DFT results

reaction 1/2 [RhCl(PF3)2]2(g) + 1/3 NH3(g) → Rh(s) + 2 PF3(g) + 1/6 N2(g) + HCl(g); CCSD(T) with measured sublimation enthalpies; reaction enthalpy at 298 K 1.09 eV
deposition of solid Mo from gaseous MoBr$_4$ and CH$_3$CH$_2$OH by MoBr$_4$ + 2 CH$_3$CH$_2$OH → Mo + 2 CH$_3$CHO + 4 HBr, with all other species gaseous; ωB97M(2) with measured sublimation enthalpies (remark: the same calculation in ωB97M-V missed its lab check); reaction enthalpy at 298 K 1.63 eV
reaction Ru(CH2CHCH2)2(cod)(g) + 28 N2O(g) → Ru(s) + 14 CO2(g) + 11 H2(g) + 28 N2(g), cod: 1,5-cyclooctadiene; ωB97M-V with measured sublimation enthalpies (remark: this method missed its lab check); reaction enthalpy at 298 K -84.15 eV